r2SCAN meta-GGA predicts that N_O near the a-HfO<sub>2</sub>/a-In<sub>3</sub>GaZn<sub>2</sub>O<sub>8</sub> interface (interface 1, depth 6.4 Å into a-In<sub>3</sub>GaZn<sub>2</sub>O<sub>8</sub>, CN(Ga) = 1, CN(In) = 2, CN(Zn) = 1) (remark: one site in one model; a metastable level in HSE06; the glass itself may hold the carrier; includes a wider rearrangement of the stack; not converged with the cell's size; its depth differs with its charge; the same calculation in HSE06 missed its lab check) has a thermodynamic transition level ε(+4/+3) relative to the valence band maximum of amorphous In<sub>3</sub>GaZn<sub>2</sub>O<sub>8</sub> of 0.48 eV.
r2SCAN meta-GGA predicts that interstitial O atom in the vicinity of the a-Al<sub>2</sub>O<sub>3</sub>/a-In<sub>3</sub>GaZn<sub>2</sub>O<sub>8</sub> interface (d = 2.4 Å from interface 1 (a-In<sub>3</sub>GaZn<sub>2</sub>O<sub>8</sub> side), Ga_2O_1 neighbour shell at q = +2, Ga_2Zn_1 at q = -2) (remark: one site in one model; a metastable level in HSE06; the glass itself may hold the carrier; the defect moves or rebonds away from this site; its depth differs with its charge; the same calculation in HSE06 missed its lab check) has a thermodynamic transition level ε(0/-1) relative to the valence band maximum of amorphous In<sub>3</sub>GaZn<sub>2</sub>O<sub>8</sub> of 0.94 eV.